DFT-r2SCAN gives interstitial hydrogen in Ir₃Zr₅N [P6₃/mcm, #193] a binding energy of a single interstitial H atom of 0.16 eV, a V(host + one H atom) − V(host) of 3.1 Å^3 and a change in total magnetization of the cell upon insertion of one H atom of 0.00 Bohr magnetons.